Within PBEsol on r²SCAN geometries, one impact of a neutral 25 eV He atom on bare W(100) surface (incident along the normal, on a line that passes 1.19 Å from W at the top and 1.11 Å from W 1.5 Å below the top, slab at 0 K, at the moment of the greatest force on the projectile) (remark: not checked against measurements; one trajectory, not a mean) is found to have a relative potential energy (reference: substrate at rest, projectile far from the surface) of 19.59 eV.
One impact of a neutral 25 eV Ne atom on bare monoclinic HfO2(-111) (incident along the normal, aimed at a point 0.1 Å from the highest Hf atom, on a line that passes 1.69 Å from O at the top and 0.10 Å from Hf 0.9 Å below the top, slab at 0 K, at the moment of the greatest force on the projectile) was studied in r²SCAN+rVV10 on r²SCAN geometries (remark: not checked against measurements; one trajectory, not a mean), where its relative potential energy (reference: substrate at rest, projectile far from the surface) equals 22.18 eV.
One impact of a neutral 6.8 eV Xe atom on bare Pt(111) surface (snapshot at maximum force on the projectile, 30° off normal, 0 K slab, initial line of flight 0.85 and 1.93 Å from two outermost-layer Pt atoms) was studied in PBEsol on r²SCAN geometries (remark: not checked against measurements; one trajectory, not a mean), where its relative potential energy (reference: substrate at rest, projectile far from the surface) equals 3.16 eV.
One impact of a neutral 35 eV Ar atom on Si(100)-(2×1):Cl with one Cl per dimer Si atom (incident along the normal, aimed at a point 0.1 Å from the middle of the widest gap between the top atoms, on a line that passes 1.90 Å from Si 1.2 Å below the top and 0.15 Å from Si 2.5 Å below the top, slab at 0 K, at the moment of the greatest force on the projectile) was studied in PBEsol on r²SCAN geometries (remark: not checked against measurements; one trajectory, not a mean), where its relative potential energy (reference: substrate at rest, projectile far from the surface) equals 17.28 eV.